DFT results

| formula | symmetry | system | method | remark | result |
|---|---|---|---|---|---|
| orthorhombic TaNb2C3 | No. 71 | +1.5% shear, axes [010] and [100] | DFT (r2SCAN) | - | density of states N(E) averaged over approximately EF ± 0.2 eV 0.320 states/eV per atom; ΔE vs. the undeformed cell 1.392 meV per atom; σ_shear 2.682 GPa |
| SrInBi | P63/mmc | - | DFT (PBEsol) | doubtful: it includes the strain energy of another functional's geometry | E_f -0.5 eV per atom |
| trigonal Cd3MnAs2I2 | No. 156 | - | DFT (PBE) | - | calculated Eg 0.0 eV |
| rhombohedral ordered ZnSe0.5Te0.5 | No. 160 | - | DFT (PBE) | doubtful: it includes the strain energy of another functional's geometry | relative energy vs. the P-4m2 polymorph 4.26 meV per atom |
| monoclinic Pt4S3Se3Te2 | No. 6 | uniaxial strain ∥ [010]: +0.8% | DFT (PBE) | - | calculated Eg 0.0 eV |
| orthorhombic Ti2NbMo3 | No. 65 | (001)-plane biaxial strain: -2.4% | DFT (PBEsol) | - | calculated Eg 0.0 eV |
| PbO | - | two-dimensional structure, uniaxial strain of +2.4% in the sheet plane, transverse to the shortest primitive vector | DFT (r2SCAN) | - | hole effective mass (harmonic mean over directions) 2.321 m₀; ΔE vs. the undeformed cell 0.674 meV per atom; 2D uniaxial stress σ (positive in tension) 0.403 N/m |
| zinc-blende InP | - | uniaxial strain ∥ [110]: -0.75% | DFT (PBEsol) | - | ΔE vs. the undeformed cell 0.404 meV per atom; uniaxial stress σ (positive in tension) -0.667 GPa |